First-principles data

crystal  space group  method  remark  effective mass of electrons [m_e]
CuSr2O2Cl  R-3m, No. 166  DFT-LDA  doubtful  0.64
Cd3ZnAt8  P-3m1, No. 164  r2SCAN+D3(BJ)  -  0.14
InBiS2 (indium bismuth sulfide)  R3m, No. 160  DFT (PBEsol)  -  0.22
BaPbLu4O8 (barium lead lutetium oxide)  Amm2, No. 38  r2SCAN meta-GGA  -  0.71
KNa2P  Pmmn  TASK  -  0.29
Rb3Ag3Sb2 (rubidium silver antimonide)  R-3m, No. 166  DFT (PBEsol)  -  0.30
La2PbSnO6 (lanthanum lead tin oxide)  R-3, No. 148  DFT (PBEsol)  -  0.97
AlSr2O3H  I4mm, No. 107  MN12-L  -  1.75